Simulation summary

HSE06 gives hexagonal CaZnAl (space group #189) a calculated band gap of 0.00 eV.